DFT results

[r2SCAN+rVV10] otherwise H-covered Si(001)-2×1, with its top two layers of Ge, reaction Cl* + H* → HCl(g) (recombinative desorption) at the two atoms of one dimer (Ge-Cl and Ge-H), slab model with a 2.36 nm² lateral cell: R(Cl-H) in the transition-state geometry, new bond = 1.42 Å, R(Ge-H) in the transition-state geometry, bond broken = 2.09 Å, R(Ge-Cl) in the transition-state geometry, bond broken = 2.63 Å, νi(TS), lower bound = 134 cm^-1
[r2SCAN+rVV10] otherwise H-covered Si(001)-(2×1) with an in-plane strain of +1.5%, reaction Cl* + H* → HCl(g) (recombinative desorption) at neighbouring atoms of two dimers in one row (Si-Cl and Si-H), slab model with a 2.44 nm² lateral cell: R(Cl-H) in the transition-state geometry, new bond = 1.35 Å, R(Si-H) in the transition-state geometry, bond broken = 2.19 Å, R(Si-Cl) in the transition-state geometry, bond broken = 3.35 Å, νi(TS), lower bound = 128 cm^-1
[r2SCAN+rVV10] hydrogen-passivated (2×1) reconstruction of the germanium (001) surface, outside the reaction site, reaction Cl* + H* → HCl(g) (recombinative desorption) with one atom from each of two neighbouring top atoms that aren't dimerised (GeH-Cl and GeH-H), slab model with a 2.56 nm² lateral cell: R(Cl-H) in the transition-state geometry, new bond = 1.46 Å, R(Ge-H) in the transition-state geometry, bond broken = 1.94 Å, R(Ge-Cl) in the transition-state geometry, bond broken = 2.85 Å, νi(TS), lower bound = 421 cm^-1
[r2SCAN+rVV10] otherwise clean Si(001)-2×1, with one As atom in the nearest like top site that isn't bonded to the site, reaction Cl* + H* → HCl(g) (recombinative desorption) at the two atoms of one dimer (Si-Cl and Si-H), 2.36 nm² cell (remark: the saddle may be that of another motion): R(Cl-H) in the transition-state geometry, new bond = 1.29 Å, R(Si-H) in the transition-state geometry, bond broken = 3.70 Å, R(Si-Cl) in the transition-state geometry, bond broken = 2.91 Å, νi(TS), lower bound = 125 cm^-1